{"compound": "tetragonal NaMnAs", "space_group": "P4/nmm", "system": "on the lattice of NaMnP", "method": "AM05", "magnetic moment per atom [μB per atom]": 0.53}
{"compound": "GdFe8AsP4", "space_group": "Pmmn", "method": "PBE+U", "magnetic moment per atom [μB per atom]": 0.24}
{"compound": "tetragonal BaFe2ZrO6", "space_group": "P4/mmm", "method": "PBEsol", "magnetic moment per atom [μB per atom]": 0.51}
{"compound": "tetragonal SrFeO2", "space_group": "P4/mmm", "system": "on the lattice of CaFeO2", "method": "PBEsol", "magnetic moment per atom [μB per atom]": 0.76}
{"compound": "monoclinic SnVSe4", "space_group": "Pc", "method": "PBEsol", "magnetic moment per atom [μB per atom]": 0.17}
{"compound": "MnTl3Al2", "space_group": "P321", "method": "PBE", "magnetic moment per atom [μB per atom]": 0.00}
{"compound": "tetragonal FeGa2Te4", "space_group": "P-42m", "system": "+3% biaxial strain in the (001) plane, other dimensions held", "method": "r2SCAN", "remark": "not the ground state", "magnetic moment per atom [μB per atom]": 0.57}
{"compound": "LiAsCr4O8", "space_group": "I-4m2", "method": "PBEsol", "magnetic moment per atom [μB per atom]": 0.00}
{"compound": "orthorhombic CuFeH4", "space_group": "Cmmm", "method": "PBE", "magnetic moment per atom [μB per atom]": 0.29}
{"compound": "tetragonal rutile vanadium dioxide", "system": "-1% uniaxial strain along [100]", "method": "LDA", "magnetic moment per atom [μB per atom]": 0.29}
{"compound": "RhCo", "space_group": "P-6m2", "system": "-1% biaxial strain in the (0001) plane", "method": "PBE", "magnetic moment per atom [μB per atom]": 1.26}
{"compound": "tetragonal CaOsO2Te", "space_group": "P4/mmm", "method": "PBE", "magnetic moment per atom [μB per atom]": 0.03}
{"compound": "tetragonal Ti2CoCu", "space_group": "P4mm", "method": "r2SCAN", "magnetic moment per atom [μB per atom]": 0.25}
{"compound": "monoclinic HfTi2VN4", "space_group": "P2/m", "system": "on the lattice of HfTi2NbN4", "method": "LDA", "magnetic moment per atom [μB per atom]": 0.05}
{"compound": "YCrO3", "space_group": "Pnma", "system": "+1.5% biaxial strain in the (001) plane", "method": "PBEsol", "remark": "not the ground state", "magnetic moment per atom [μB per atom]": 0.60}
{"compound": "tetragonal SrCaVO4", "space_group": "I4mm", "system": "+1.5% shear strain between [110] and [001]", "method": "LDA", "magnetic moment per atom [μB per atom]": 0.11}